Crystal; Space group; Theory; Result
hexagonal Ta2FeAl3; P63/mmc; r²SCAN; μ_0M (r2SCAN) 0.00 T
monoclinic Fe2TiO5; C2; r2SCAN+U; "G 85 GPa; E 223 GPa"